First-principles data

- VNbO4 in P-421m: PBE net spin moment 0.33 Bohr magnetons per atom
- BaCrO2 in P4/mmm, -1% biaxial strain in the (001) plane: PBE net spin moment 0.00 Bohr magnetons per atom
- AgCoCrO$_4$ in Imma: PBE+U net spin moment 0.29 Bohr magnetons per atom
- Fe$_5$Co$_3$ in Cmmm, ε$_{biax}$ = +0.75% in the (001) plane: PBE net spin moment 2.26 Bohr magnetons per atom
- Ba$_2$ZrMoO$_6$ in Fm$\bar{3}$m, under uniaxial strain of -3.6% in the [111] direction, other dimensions fixed: PBEsol net spin moment 0.05 Bohr magnetons per atom
- MnZrO3 in R-3: HSE06 net spin moment 0.00 Bohr magnetons per atom
- L12 Pt$_3$Fe: PBEsol net spin moment 1.07 Bohr magnetons per atom [measured: Pt3Fe (disordered fcc, Fm-3m): saturation moment per atom = 1 μB (disordered by cold working, low temperature)]
- HfVS$_4$ in R$\bar{3}$m: PBE net spin moment 0.29 Bohr magnetons per atom
- RbVF$_3$ in Pm$\bar{3}$m: PBE+rVV10L net spin moment 0.00 Bohr magnetons per atom
- Mo$_2$ZrVSe$_8$ in P$\bar{3}$m1: HSEsol net spin moment 0.09 Bohr magnetons per atom
- vanadium dioxide(B) in C2/m, -1% uniaxial strain parallel to [100]: vdW-DF-cx net spin moment 0.33 Bohr magnetons per atom
- MnFe$_2$ in C2/m, -2.4% uniaxial strain parallel to [001]: LDA net spin moment 0.00 Bohr magnetons per atom
- Na$_4$BiFe$_3$O$_8$ in R$\bar{3}$m: r2SCAN net spin moment 0.31 Bohr magnetons per atom
- MnAlO$_3$ in P$\bar{1}$: mBJ net spin moment 0.00 Bohr magnetons per atom
- Rb2LiFeF6 in P-3m1: PBEsol net spin moment 0.50 Bohr magnetons per atom
- Fe$_2$CoNi in Pmma, ε$_{biax}$ = +2% in the (010) plane: PBEsol net spin moment 1.81 Bohr magnetons per atom
- KLaRu$_2$O$_6$ in P4/mmm, ε$_{biax}$ = -3% in the (100) plane: PBEsol (remark: doubtful) net spin moment 0.00 Bohr magnetons per atom
- Ni$_3$Cu$_4$ in C2/m, +1.5% uniaxial strain parallel to [010]: PBE net spin moment 0.04 Bohr magnetons per atom
- CrZrHfN$_3$ in P3m1, fixed CrTiHfN$_3$ cell: PBE net spin moment 0.00 Bohr magnetons per atom
- La$_3$Mn$_5$SnO$_{14}$ in P321: r2SCAN net spin moment 0.87 Bohr magnetons per atom
- Hf$_4$CrCN$_4$ in R3m: PBEsol net spin moment 0.21 Bohr magnetons per atom
- MnFe$_2$Ni$_9$ in P4/mmm, ε$_{biax}$ = -1.5% in the (110) plane: PBEsol net spin moment 1.19 Bohr magnetons per atom
- Sr2ZrRuO6 in I4/m, +2.4% uniaxial strain along [001]: PBEsol net spin moment 0.20 Bohr magnetons per atom
- TiVO$_4$ in Cmmm, ε$_{biax}$ = -0.5% in the (010) plane: PBEsol net spin moment 0.17 Bohr magnetons per atom